Computed values

Ru(acac)2(CO)2 adsorbed on Ru(10-15) precovered with 8.9 H per nm² (1.69 nm² cell, acac: acetylacetonate) was studied in rev-vdW-DF2, where its shortest bond from adsorbate Ru to surface Ru equals 3.01 Å, its shortest bond from adsorbate O to surface Ru equals 2.00 Å, its shortest bond from adsorbate C to surface Ru equals 1.88 Å, its longest C-C bond length within the adsorbate equals 1.51 Å, its longest Ru-O bond length within the adsorbate equals 2.13 Å and its longest C-O bond length within the adsorbate equals 1.38 Å.